Calculated properties

a free-standing (-101) slab of monoclinic (P21/c) HfO2 with 8 cation layers (with 3 NH3 taken up on each face per 35 Å² cell) was studied in r²SCAN+rVV10 (remark: not checked against measurements; some molecules are loosely bound and turn easily; sensitive to the arrangement of H), where its cation interlayer distance d_7,8, counted from the higher-vacuum-level face equals 1.922 angstrom.

the gas-phase reaction TeHPh → Te + C6H6 was studied in PBE0-D3(BJ) (remark: not checked against measurements; spin-orbit coupling is treated only roughly), where its enthalpy change of the reaction at 298 K equals 75.0 kJ/mol and its entropy of reaction, ΔS_rxn (T = 298 K, P = 1 bar) equals 93 J/(mol K).

the reaction Ti(CH3C(CH3)O)* → Ti* + CH3C(CH3)O* on Al-terminated Al3Ti(110) was studied in r²SCAN+rVV10//rev-vdW-DF2 (remark: this method puts whole depositions too far uphill; may include the slab's own magnetism), where its surface reaction energy ΔE, each adsorbate in its own cell equals 1.16 eV.

MoH* → Mo* + H* on Si-terminated tetragonal MoSi2(112) was studied in harmonic transition-state theory on optB88-vdW//rev-vdW-DF2 (remark: the same calculation in rev-vdW-DF2 missed its lab check on barriers; the barrier may be too low, as DFT didn't follow the whole path), where its log10 of the forward rate coefficient in s⁻¹ at 200 °C equals 6.0, its log10 of the forward rate coefficient in s⁻¹ at 300 °C equals 7.3, its log10 of the forward rate coefficient in s⁻¹ at 400 °C equals 8.2 and its lg(k_rev/s⁻¹) at 300 °C, site-normalised, unit coverages equals 6.1.

Within DFT (r2SCAN), Mg on Rh's site at the antiphase boundary on (110) in RhAl (space group Pm-3m) (with a shift of 1/2[1-11], after sliding sideways from the ideal structure) (remark: not checked against measurements) is found to have an E_seg at the site nearest the fault plane, negative for binding of -1.201 eV.

Within ωB97M-V//ωB97X-D3(BJ), the gas-phase dissociative electron attachment e⁻ + MoCpMe(CO) → MoCp(CO) + CH3⁻ (remark: not checked against measurements; a ground state's spin is unsure) is found to have a minimum energy thermochemically required for the reaction at 0 K of 2.42 eV.

Within DD-PBE0 on HSE06 geometries, the V_{In}-W_{In} complex in monoclinic ZnGaInO4 (space group P2/m) (Ga and Zn ordered in rows, charge +1, spin 1/2, on the In site with 6 O at a mean 2.19 Å and the In site with 6 O at a mean 2.19 Å, about C1 symmetry, nucleus: W with 6 O at 1.80 to 2.17 Å, part of the defect, 5.23 Å from the atom with the most spin) (remark: transition-metal guests' couplings missed their lab check; the PAW potential made test molecules' isotropic parts too large; the isotropic part lacks core polarization) is found to have an isotropic hyperfine parameter a for ¹⁸³W of -0.03 MHz.

The ligand transfer F* + AlCl(CH3)2 → Cl* + AlF(CH3)2, which hands Cl to a top Al atom (originally bonded to 2 O and 2 F) on (0001) surface of fluorinated α-Al2O3, 10.2 F atoms/nm² (1.37 nm² cell) was studied in r²SCAN+rVV10 (remark: the starting site has a lower form), where its r(Cl–Al) for the newly formed bond, product equals 2.06 angstrom.

Within r²SCAN+rVV10//rev-vdW-DF2, solid Ga2(tmeda)(Me)6 (molecular crystal, space group P21/c, 2 formula units per primitive cell) (remark: the same calculation in rev-vdW-DF2 missed its lab check on differences between like compounds; melting and decomposition are ignored; a very soft mode may overstate the entropy and pressure) is found to have a log10 of the vapor pressure in Pa at 25 °C of -2.7, a log10 of the vapor pressure in Pa at 50 °C of -1.1, a log10 of the vapor pressure in Pa at 100 °C of 1.5, a log10 of the vapor pressure in Pa at 150 °C of 3.4 and a T_sub(P_vap = 1 Torr) of 388 K.

orthorhombic NbI4 (space group Cmc21) was studied in optB88-vdW//rev-vdW-DF2 (remark: not checked against measurements), where its formation energy from the elements (from solid Nb and I₂ gas) equals -0.87 eV atom⁻¹.

Within optB88-vdW//rev-vdW-DF2, the reaction Al(CH3)2(Cp)* → Al(CH3)(Cp)* + CH3* on Al/Co-terminated CoAl(110) (remark: the same calculation in rev-vdW-DF2 missed its lab check; no saddle, as the path falls straight to the products; the top lies below the separated reactants or products) is found to have a maximum energy along the proposed reaction path, relative to the adsorbed reactant of -0.21 eV and an E_max(proposed path) − E(gas-phase reactant) of -1.77 eV.

A surface Ru atom (bonded to H and 9 Ru; level with the adsorbate-free surface's top heavy atom; one of 3 alike) beside reacted HI (split into I (on Ru) and H (on Ru)) on pristine ruthenium (0001) substrate (coverage 0.99 per nm²) was studied in r²SCAN ΔSCF on r²SCAN+rVV10 geometries (remark: its lab check passed, but had no case like this; other products may be lower), where its Ru 3d5/2 XPS peak position on a Fermi-referenced binding-energy scale calibrated with one measured line equals 279.70 eV, its Ru 3d5/2 CLS relative to the substrate component equals -0.29 eV, its Ru 3d5/2 BE shift from the substrate line (initial-state part only) equals -0.23 eV and its final-state (screening) contribution to the Ru 3d5/2 binding energy shift from the substrate line equals -0.06 eV.